Computed values

compound & space group & functional & result \\
\hline
Sc2Ru5GaB2 & P4/mbm & r2SCAN & mean Bader charge (Sc) 1.59 e; mean Bader charge (Ru) -0.55 e; mean Bader charge (Ga) 0.22 e; mean Bader charge (B) -0.33 e \\
FrPtTl intermetallic & C2/m & r2SCAN & mean Bader charge (Fr) 0.70 e; mean Bader charge (Pt) -0.81 e; mean Bader charge (Tl) 0.12 e \\
aluminum titanium telluride AlTi$_{4}$Te$_{8}$ & F$\bar{4}$3m & r2SCAN+rVV10 & mean Bader charge (Al) 1.96 e; mean Bader charge (Ti) 1.45 e; mean Bader charge (Te) -0.97 e \\
cesium yttrium cobalt chloride CsYCoCl$_{6}$ & C2 & r2SCAN+U+rVV10 & mean Bader charge (Cs) 0.90 e; mean Bader charge (Y) 2.19 e; mean Bader charge (Co) 1.29 e; mean Bader charge (Cl) -0.73 e \\